Computed values

DFT-PBE gives the Al2CO (11-20) surface (R3m, rhombohedral) (4.8 Å film) a work function of 4.5 eV. DFT (LDA) predicts that the (100) surface of TaNbSb2 (tantalum niobium antimonide) (Imm2, orthorhombic) (7.3 Å film) has a work function of 4.6 eV. DFT (LDA) gives the (100) surface of CaMnSi (P4/nmm) (5.8 Å film) a work function of 3.3 eV. In experiments on the (111) surface of W (Im-3m), the work function is 4.36 eV ((111) face). DFT-PBEsol predicts that the (111) surface of W (Im-3m) (10.9 Å film) has a work function of 4.3 eV. optB88-vdW predicts that a chlorine-for-sulfur substitution (next to 1 Nb and 2 W) in a sheet of NbW2S6 (niobium tungsten sulfide) (1 in 30) (remark: doubtful) has a work function of 5.9 eV. DFT (LDA) gives the (001) surface of Mg6SiSn2 (Immm) (7.0 Å film) (remark: doubtful) a work function of 4.4 eV. DFT (r2SCAN) gives the (100) surface of LaCo2Ge2 (I4/mmm) (8.0 Å film) a work function of 4.1 eV. DFT-PBE gives the (110) surface of HfZrN2 (hafnium zirconium nitride) (P4/mmm, tetragonal) (6.8 Å film) a work function of 2.3 eV. Experimentally, VO2 (P21/c) has a work function of 4.81 eV. DFT (r2SCAN) gives the (001) surface of VO2(B) (C2/m) (6.2 Å film) a work function of 4.7 eV. DFT-PBE predicts that the (010) surface of Ca-Pt-Zn compound Ca2PtZn (Amm2, orthorhombic) (6.3 Å film) has a work function of 3.3 eV. DFT-PBEsol predicts that the (10-10) surface of Hf2TaC3 (hafnium tantalum carbide) (P-3m1, trigonal) (5.6 Å film) has a work function of 3.8 eV. DFT-PBEsol predicts that the B20 PtAl (001) surface (P2_13, cubic) (9.8 Å film) has a work function of 4.6 eV. WC predicts that an isolated sheet of Nb2STe3 has a work function of 5.1 eV. As measured, NbSi2 (P6222) has a work function of 4.19 eV (298 K). DFT-PBEsol gives the C40 NbSi2 (0001) surface (P6_222, hexagonal) (4.4 Å film) a work function of 4.4 eV. AM05 predicts that a film, in (111) orientation, of Au (about 12 Å thick) has a work function of 5.3 eV. DFT-PBEsol predicts that the WGeSi (001) surface (C2/m, monoclinic) (6.0 Å film) has a work function of 4.9 eV.